Calculated properties

Task: estimate the r2SCAN result for MgS₃Sr₂ (space group #164).
Answer: lowest optical-branch frequency at the BZ center (negative for an imaginary mode) 90.80 cm^-1, average lattice thermal conductivity at room temperature 2.610 W/(m·K), basal-plane (⊥ c) lattice thermal conductivity at room temperature 2.409 W/(m·K), lattice contribution to the c-axis thermal conductivity at room temperature 3.010 W/(m·K) and average κL at room temperature (isotopically pure) 2.623 W/(m·K)

Q: What does PBEsol give for InOSn₃ (space group #221) (biaxially strained by +2% in the (001) plane)?
A: The lowest optical-branch frequency at the BZ center (negative for an imaginary mode) is -189.8 cm^-1.

Q: What does PBEsol give for HgMg₂P₂ (space group #156)?
A: The lowest optical-branch frequency at the BZ center (negative for an imaginary mode) is 92.92 cm^-1.

Task: estimate the MACE-MPA-0 (machine-learned potential) result for Mn6GaSn2Si3 (space group Cmmm) (at 16 GPa) (remark: doubtful: it relaxed to a cell whose proportions differ from the given one's by over 8%).
Answer: lowest optical-branch frequency at the BZ center (negative for an imaginary mode) 111.6 cm^-1

Q: What does PBEsol give for MoSnW (space group #139) (pressurized to 1.5 GPa)?
A: The lowest optical-branch frequency at the BZ center (negative for an imaginary mode) is 63.24 cm^-1.

Q: What does PBEsol give for Co₂GaY₃ (space group #123) (biaxially strained by -1.5% in the (001) plane)?
A: The lowest optical-branch frequency at the BZ center (negative for an imaginary mode) is 68.83 cm^-1.

Task: estimate the rev-vdW-DF2 result for ZrS3 (space group P21/m) (+2.25% uniaxial strain along [100], other dimensions held).
Answer: lowest optical-branch frequency at the BZ center (negative for an imaginary mode) 77.02 cm^-1

Task: estimate the MACE-MPA-0 (machine-learned potential) result for ordered GaAs₀.₄Sb₀.₆ (space group #166) (at the lattice parameters of In₅As₂Sb₃).
Answer: lowest optical-branch frequency at the BZ center (negative for an imaginary mode) -51.80 cm^-1

Q: What does PET-OMat-S (machine-learned potential) give for NbNi₂Zr₂ (space group #71)?
A: The lowest optical-branch frequency at the BZ center (negative for an imaginary mode) is 89.22 cm^-1.

Task: estimate the r2SCAN result for wurtz-stannite Ag₂CdS₄Si (biaxially strained by +0.8% in the (010) plane).
Answer: lowest optical-branch frequency at the BZ center (negative for an imaginary mode) 32.45 cm^-1

Q: What does PBEsol give for cobalt monoboride (CoB) (space group #62) (biaxially strained by -0.8% in the (001) plane)?
A: The lowest optical-branch frequency at the BZ center (negative for an imaginary mode) is 215.7 cm^-1.

Q: What does PBEsol give for HgNiSi₂Y (space group #119)?
A: The lowest optical-branch frequency at the BZ center (negative for an imaginary mode) is 82.54 cm^-1.

Q: What does rVV10 give for S₄Se₂Sn₂Zr (space group #156)?
A: The lowest optical-branch frequency at the BZ center (negative for an imaginary mode) is 21.42 cm^-1.

Q: What does r²SCAN+D4 give for BiGaO₃ (space group #54)?
A: The lowest optical-branch frequency at the BZ center (negative for an imaginary mode) is 23.83 cm^-1, the mean high-frequency relative permittivity is 4.792 and the mean long-wavelength refractive index is 2.189.

Task: estimate the optB86b-vdW result for ZrSe2 (space group R-3m).
Answer: lowest optical-branch frequency at the BZ center (negative for an imaginary mode) 102.1 cm^-1

Q: What does r2SCAN give for beta-silver aluminium oxide?
A: The lowest optical-branch frequency at the BZ center (negative for an imaginary mode) is 48.98 cm^-1, the mean high-frequency relative permittivity is 3.854 and the mean long-wavelength refractive index is 1.963.